Computed values

## ThOs2B2 (Fddd, no. 70)
DFT-r2SCAN results
unscreened free-electron (Drude) plasma energy: 3.35 eV
smallest principal value of unscreened ħω_p: 2.85 eV
lowest-energy plasmon: 17.62 eV
total solar absorptance of an opaque surface: 50 %
luminous transmittance T_lum for a 10 nm thin film: 24 %
width of the hyperbolic frequency range: 0.00 eV

## LaZnBi2 (I4/mmm, no. 139)
r²SCAN+rVV10 results
ε2^inter(3 eV): 19
ε2^inter(5 eV): 6.1

## LaPd4Zn6 (P-6m2)
DFT-r2SCAN results
nearest-neighbour Pd–Zn distance: 2.55 Å
nearest-neighbour La–Pd distance: 3.25 Å

## Y4Mg5In (C2/m, no. 12)
DFT-r2SCAN results
nearest-neighbour Y–Mg distance: 3.15 Å
nearest-neighbour Y–In distance: 3.18 Å
closest Mg–Mg contact distance: 3.19 Å